Simulation summary

M'-type GdTaO4, biaxially strained by -2% in the (001) plane by r²SCAN (remark: without LO-TO splitting) -> highest-frequency Γ mode without LO–TO splitting 825 cm^-1